| Compound | Space group | Functional | Result |
|---|---|---|---|
| monoclinic Bi₅Ga₂O₁₂ | C2/m | DFT-r2SCAN | DOS at the Fermi level (SOC included) 0.34 per eV per atom |
| orthorhombic Y₃Ir₃Si₂ | Pnma | DFT-r2SCAN | DOS at the Fermi level (SOC included) 0.51 per eV per atom; E_coh with spin-orbit coupling 6.18 eV per atom |
| tetragonal TiPt₅Sb | P4/mmm | DFT-r2SCAN | DOS at the Fermi level (SOC included) 0.77 per eV per atom |
| tetragonal PdPtAuAl | P4mm | DFT-r2SCAN | DOS at the Fermi level (SOC included) 0.28 per eV per atom |
| trigonal Sc₂Au₃Zn | P3̄m1 | DFT-r2SCAN | DOS at the Fermi level (SOC included) 0.46 per eV per atom |
| rhombohedral Tl₄Ce₃InS₈ | R3̄m | r2SCAN+rVV10 | DOS at the Fermi level (SOC included) 0.33 per eV per atom |
| hexagonal Ti₆Sn₂Si | P6̄2m | DFT-r2SCAN | DOS at the Fermi level (SOC included) 0.50 per eV per atom |
| orthorhombic Hf₅Co₆Zn | Immm | DFT-r2SCAN | DOS at the Fermi level (SOC included) 0.31 per eV per atom; E_coh with spin-orbit coupling 5.30 eV per atom |
| tetragonal Ca₂RhIr₃Ga₄ | P4̄m2 | DFT-r2SCAN | DOS at the Fermi level (SOC included) 0.34 per eV per atom |
| orthorhombic Fe₅Pt₃ | Cmmm | DFT-r2SCAN | DOS at the Fermi level (SOC included) 0.59 per eV per atom; E_coh with spin-orbit coupling 5.04 eV per atom |
| orthorhombic ZrPdSb | Pnma | DFT-r2SCAN | DOS at the Fermi level (SOC included) 0.41 per eV per atom |
| Y2Ru3Ir | P63/mmc | DFT-r2SCAN | DOS at the Fermi level (SOC included) 0.84 per eV per atom; E_coh with spin-orbit coupling 5.96 eV per atom |